Computed values

When the gas-phase reaction ZnHF → ZnF + H is calculated with CCSD(T)//PBE0-D3(BJ), the bond dissociation enthalpy, ΔH_298 is 348.2 kJ/mol.
When the gas-phase reaction B(CF3)Cl2 → B(CF3)Cl + Cl is calculated with ωB97M(2)//PBE0-D3(BJ) (remark: not checked against measurements), the bond dissociation enthalpy, ΔH_298 is 512.8 kJ/mol.
We ran CCSD(T)//PBE0-D3(BJ) on the gas-phase reaction AlMe2(OCH2CF3) → AlMe2 + OCH2CF3 (remark: not checked against measurements) and found that its bond dissociation enthalpy, ΔH_298 is 512.6 kJ/mol.
We ran ωB97M-V//PBE0-D3(BJ) on the gas-phase reaction Zr(NMe2)3(Me-amd) → Zr(NMe2)2(Me-amd) + NMe2 (Me-amd: N,N'-dimethylacetamidinato) (remark: not checked against measurements) and found that its bond dissociation enthalpy, ΔH_298 is 352.1 kJ/mol, its Gibbs free energy of reaction at 298 K and 1 bar is 293 kJ/mol, its Gibbs free energy of reaction at 500 K and 1 bar is 252 kJ/mol and its Gibbs free energy of reaction at 700 K and 1 bar is 213 kJ/mol.
We ran ωB97M-V//PBE0-D3(BJ) on the gas-phase reaction Zr(NMe2)2(OiPr)2 → Zr(NMe2)2(OiPr) + OiPr (remark: not checked against measurements) and found that its bond dissociation enthalpy, ΔH_298 is 487.1 kJ/mol, its Gibbs free energy of reaction at 298 K and 1 bar is 432 kJ/mol, its Gibbs free energy of reaction at 500 K and 1 bar is 391 kJ/mol and its Gibbs free energy of reaction at 700 K and 1 bar is 351 kJ/mol.
When the gas-phase reaction La(OAc)3 → La(OAc)2 + OAc is calculated with ωB97M-V//PBE0-D3(BJ) (remark: not checked against measurements; the functionals disagree widely), the bond dissociation enthalpy, ΔH_298 is 593.4 kJ/mol, the Gibbs free energy of reaction at 298 K and 1 bar is 543 kJ/mol, the Gibbs free energy of reaction at 500 K and 1 bar is 505 kJ/mol and the Gibbs free energy of reaction at 700 K and 1 bar is 467 kJ/mol.
We ran ωB97M(2)//PBE0-D3(BJ) on the gas-phase reaction Ti(iBu)Cl3 → TiCl3 + iBu and found that its bond dissociation enthalpy, ΔH_298 is 218.6 kJ/mol.
When the gas-phase reaction VO(NMe2)3 → VO(NMe2)2 + NMe2 is calculated with r2SCAN-D4//PBE0-D3(BJ) (remark: not checked against measurements), the bond dissociation enthalpy, ΔH_298 is 283.5 kJ/mol.
When the gas-phase reaction Mg(dmap)2 → Mg(dmap) + dmap (dmap: 1-dimethylamino-2-propoxo) is calculated with ωB97M-V//PBE0-D3(BJ) (remark: not checked against measurements), the bond dissociation enthalpy, ΔH_298 is 499.8 kJ/mol, the Gibbs free energy of reaction at 298 K and 1 bar is 434 kJ/mol, the Gibbs free energy of reaction at 500 K and 1 bar is 387 kJ/mol and the Gibbs free energy of reaction at 700 K and 1 bar is 340 kJ/mol.
We ran PBE0-D3(BJ) on the gas-phase reaction SrEt2 → SrEt + Et (remark: not checked against measurements) and found that its bond dissociation enthalpy, ΔH_298 is 158.9 kJ/mol and its ΔS_rxn at 298 K and 1 bar is 164 J/(mol K).
We ran ωB97M-V//PBE0-D3(BJ) on the gas-phase reaction SnMe4 → SnMe3 + Me and found that its bond dissociation enthalpy, ΔH_298 is 294.4 kJ/mol, its Gibbs free energy of reaction at 298 K and 1 bar is 245 kJ/mol, its Gibbs free energy of reaction at 500 K and 1 bar is 210 kJ/mol and its Gibbs free energy of reaction at 700 K and 1 bar is 176 kJ/mol.
We ran r2SCAN-D4//PBE0-D3(BJ) on the gas-phase reaction InF(OH)2 → In(OH)2 + F (remark: not checked against measurements) and found that its bond dissociation enthalpy, ΔH_298 is 437.6 kJ/mol.
We ran ωB97M(2)//PBE0-D3(BJ) on the gas-phase reaction InHBr2 → InBr2 + H (remark: not checked against measurements) and found that its bond dissociation enthalpy, ΔH_298 is 278.2 kJ/mol.
We ran ωB97M-V//PBE0-D3(BJ) on the gas-phase reaction SiF3(OSiH3) → SiF3 + OSiH3 (remark: not checked against measurements) and found that its bond dissociation enthalpy, ΔH_298 is 599.8 kJ/mol, its Gibbs free energy of reaction at 298 K and 1 bar is 554 kJ/mol, its Gibbs free energy of reaction at 500 K and 1 bar is 520 kJ/mol and its Gibbs free energy of reaction at 700 K and 1 bar is 486 kJ/mol.
When the gas-phase reaction Ca(allyl)2 → Ca(allyl) + allyl is calculated with ωB97M-V//PBE0-D3(BJ) (remark: not checked against measurements), the bond dissociation enthalpy, ΔH_298 is 259.5 kJ/mol, the Gibbs free energy of reaction at 298 K and 1 bar is 209 kJ/mol, the Gibbs free energy of reaction at 500 K and 1 bar is 173 kJ/mol and the Gibbs free energy of reaction at 700 K and 1 bar is 137 kJ/mol.
We ran r2SCAN-D4//PBE0-D3(BJ) on the gas-phase reaction PHMe2 → PMe2 + H and found that its bond dissociation enthalpy, ΔH_298 is 319.2 kJ/mol.